Computed values

According to RPBE + Boltzmann transport, TiNi2Cu (Pmmn) (with the a axis shorter than b) (remark: the same calculation in r2SCAN missed its lab check) has an electrical resistivity due to phonon scattering at 673 K, current along a of 28.0 μΩ-cm, a b-axis phonon-limited resistivity at 673 K of 32.6 μΩ-cm, an electrical resistivity due to phonon scattering at 673 K, current along c of 69.3 μΩ-cm and a phonon-limited electrical resistivity at 673 K, averaged over directions of 37.2 μΩ-cm. According to DFT-HSE06, interstitial H in a stack of orthorhombic Hf0.5Zr0.5O2 between W(001) electrodes with 6.0 more O per nm² (8.5 Å from the electrode's outer plane at interface 2, in the orthorhombic Hf0.5Zr0.5O2, 7.5×10¹³ per cm²) (remark: one site in one model; only one void was searched; not checked against measurements) has a formation energy at the Fermi energy of the electrode, using the H2 molecule as the chemical potential reference of 0.89 eV. At the r2SCAN-D4//ωB97X-D3(BJ) level, the gas-phase dissociative electron attachment e⁻ + MgMe2 → MgMe + CH3⁻ (remark: not checked against measurements) shows a thermochemical onset at 0 K of 2.57 eV. At the ωB97M-V//ωB97X-D3(BJ) level, the gas-phase dissociation Co(OAc)2⁻ (rearranged) → Co(OAc)⁻ (rearranged) + OAc (remark: not checked against measurements) shows a 0 K dissociation energy of 4.84 eV. According to r2SCAN-D4/SMD//B3LYP-D4, the aqueous cleavage of the Si-Si bond of Si(SiH3)2(OH)-SiH3 (a cluster model of silicon) by F⁻ (2 further explicit waters, etchant at 1 mol/L, associative path) (remark: this method missed its lab check; the change with temperature is unreliable) has a decadic logarithm of the Eyring–Polanyi rate per bond in s⁻¹ at 80 °C with etchant at 1 mol dm⁻³ of 4.4. According to DFT-r2SCAN, an O atom (bonded to 2 In, 1 Ga and 1 Zn; 3.92 Å from the defect) at an O vacancy holding one H (charge +1; as H on metal; the missing O was bonded to 1 In and 2 Zn; nearest metals Zn at 1.8 Å, In at 2.2 Å, Zn at 2.3 Å, In at 2.8 Å and Ga at 3.1 Å) in amorphous InGaZnO4 (cooled at 270 K/ps) (remark: not checked against measurements; a learned potential made the glass; includes a lasting rearrangement of the glass; without the cell's charged background, about 0.2 eV higher per unit of positive charge; with the core hole its sign may differ) has an initial-state O 1s core-level shift (CLS) from the mean O binding energy in the defect-free film of -0.01 eV and an O 1s binding energy shift in the initial-state approximation, relative to the same atom without the defect of -0.06 eV. According to DD-PBE0 on HSE06 geometries, the V_{N}-V_{Si} associate in sinoite (Si2N2O) (charge +1, spin 1, about C1 symmetry, nucleus: Si with 1 O at 1.61 Å and 3 N at 1.70 to 1.95 Å, 6.61 Å from the atom with the most spin) (remark: the isotropic part lacks core polarization) has a Fermi-contact hyperfine coupling a for silicon-29 of -6.25 MHz and an anisotropic ²⁹Si hyperfine constant b (A∥ = a + 2b) of -1.22 MHz. At the r2SCAN+rVV10 on r2SCAN geometries level, an excess Li atom in BPSG with B:P:Si = 3:2:14 (defect charge +1, EF at mid-gap, mean over cells (lowest-energy site in each)) (remark: not checked against measurements; the glass is a bond-switching model) shows a solution energy with respect to elemental bulk Li of -2.58 eV and a solution energy referenced to the isolated Li atom of -4.20 eV. According to LC-ωPBE-D3(BJ)/SMD//B3LYP-D4, the aqueous cleavage of the Sn-O bond of Sn(OH)3-OSn(OH)3 (a cluster model of SnO2) by acetic acid (3 further explicit waters, etchant at 1 mol/L, an alternative to the lowest path found, a path on which the metal first binds the new group) (remark: this method missed its lab check; the metal has fewer neighbors than in many solids, so may react far more easily than its film; the metal may hold too few waters; ωB97M-V's barriers on metals are below measured ones; forms with a further bridge, which can be much lower, were left out) has a Gibbs free energy of activation ΔG‡ at 25 °C for the greatest climb from the reactants or any previously reached minimum of 50.6 kJ/mol. At the harmonic transition-state theory on optB88-vdW//rev-vdW-DF2 level, *COH → *CO + *H over W(110) (remark: the same calculation in rev-vdW-DF2 missed its lab check on barriers) shows a 200 °C forward rate constant, log10(k/s⁻¹) of 3.7, a 300 °C forward rate constant, log10(k/s⁻¹) of 5.4, a 400 °C forward rate constant, log10(k/s⁻¹) of 6.5 and a 300 °C reverse rate constant per site at unit coverages, log10(k/s⁻¹) of -1.6. According to PBEsol on r2SCAN geometries, W interstitial in a-Ru80P20 (initially placed in the largest voids and relaxed, averaged over sites) (remark: not checked against measurements; a learned potential made the glass; some hops don't start from their lowest state) has a solution energy at the saddle point of the lowest-barrier hop, relative to bulk W of 2.02 eV. According to PBEsol on r2SCAN geometries, Co migration by the vacancy mechanism in MoC (P-6m2) (on C's site, paired with a vacancy of C, rich limits set by the pure elements or spontaneous vacancies, ignoring other compounds) (remark: the same calculation in r2SCAN missed its lab check; diffusion in real samples may be far faster) has a Q with thermal equilibrium vacancies (Mo-rich limit) of 3.33 eV and a Q with thermal equilibrium vacancies (C-rich limit) of 3.78 eV. According to optB88-vdW//rev-vdW-DF2, *SiHCl → *SiH + *Cl over Mo(110) (remark: the same calculation in rev-vdW-DF2 missed its lab check; the barrier may be far too high, as the path may not begin at the reactant's lowest pose) has a transition-state energy relative to the adsorbed reactant of 0.35 eV. According to B2GP-PLYP-D3(BJ)//ωB97X-D3(BJ), the CF2 + CHF dissociation channel of the isolated C2HF3 molecule (parent molecule: trifluoroethylene) (remark: not checked against measurements) has a ΔE_diss(0 K) of 4.72 eV. According to dielectric-dependent range-separated hybrid r2SCAN, H on N's site in free-standing monolayer h-BN (remark: such values missed their lab check) has a (+1/+2) charge transition level above the VBM of 0.66 eV, a defect level ε(+2/+1) with respect to the vacuum level of -7.19 eV, a (0/+1) charge transition level above the VBM of 1.48 eV, a defect level ε(+1/0) with respect to the vacuum level of -6.36 eV, a (−1/0) charge transition level above the VBM of 6.75 eV and a defect level ε(0/-1) with respect to the vacuum level of -1.09 eV. At the r2SCAN on HSE06 geometries level, the Cu_{Si} defect in alpha-quartz SiO2 (P3221) (charge -1, spin 1, about C2 symmetry, nucleus: Si with 4 O at 1.58 to 1.63 Å, 3.14 Å from the atom with the most spin, mean of 2 alike) shows a spin density integrated over the atom's Voronoi cell of 0.006 electrons.